{"compound": "ordered Mg₀.₅Cd₀.₅O", "space_group": "I4̄2d", "system": "(1 1 0) facet", "method": "r²SCAN", "surface energy per unit area [J m-2]": 1.21}
{"compound": "Ni₇RhSi₁₆", "space_group": "Fm3̄m", "method": "r²SCAN", "crystallographic density D_x [g/cc]": 5.03, "decomposition energy (negative if stable) [meV/atom]": 5, "cohesive energy per atom [eV atom⁻¹]": 5.07, "electronic DOS g(E_F) [per eV per atom]": 0.24}
{"compound": "B-Nb2O5", "space_group": "C2/c", "system": "interstitial C", "method": "the study of a defect (r²SCAN, against HSE06's band edges, with one trapped carrier's self-interaction removed)", "ΔH_f of the defect at E_F = E_VBM + E_g/2 in its most favorable growth limit [eV]": -0.97, "interstitial formation energy at mid-gap (elemental reference) [eV]": -0.97}
{"compound": "Fe₁₅GaGe₄", "space_group": "P4/mmm", "method": "r²SCAN", "compression modulus [GPa]": 164}